DFT results

SnSbO2I (I4mm) was studied in DFT-PBEsol, where its elastic constant C33 equals 45.48 GPa, its elastic constant C44 equals 24.88 GPa, its Poisson's ratio (Hill average) equals 0.262, its longitudinal speed of sound in a polycrystal equals 3.673 km/s, its transverse speed of sound in a polycrystal equals 2.087 km/s and its elastic Debye temperature equals 253.9 K. NbZr2CN2 (Imm2) was studied in PET-OMAD-S (machine-learned potential), where its shear modulus (Hill average) equals 144.1 GPa, its Young's modulus (Hill average) equals 362.4 GPa, its Poisson's ratio (Hill average) equals 0.258, its longitudinal speed of sound in a polycrystal equals 7.658 km/s, its transverse speed of sound in a polycrystal equals 4.377 km/s and its elastic Debye temperature equals 639.5 K.